Formula  Space group  Theory  Electron mass 12° off the [10−1] direction [mₑ]  Effective electron mass m*_e (⊥ to that direction) [mₑ]
LiBS2O8  Pc, no. 7  r²SCAN  0.67  0.68